Simulation summary

## Ti2Ta5 in R-3m, on the lattice of Ti2Mo5
MS0 results
electronic DOS in a window of about ±0.2 eV centered on the Fermi energy: 1.428 states/eV per atom